First-principles data

amorphous InGaZnO₄ network, reaction Zn-O + H2S → Zn-SH + H-O of one molecule with one Zn-O bond, at one 1.97 Å bond picked for a low transition state and for a low product, with the attacked Zn bonded to 4 O, and the leaving O to 2 Zn and 2 In at angles of 84°, 113° and 166° to the bond; r²SCAN+rVV10 (remark: a learned potential made the glass; other bonds change too; the attacked bond doesn't fully break); zero-point correction to the transition-state energy (relative to the free gas and the empty glass) 0.03 eV; zero-point correction to the reaction energy (from the free gas and the empty glass) 0.19 eV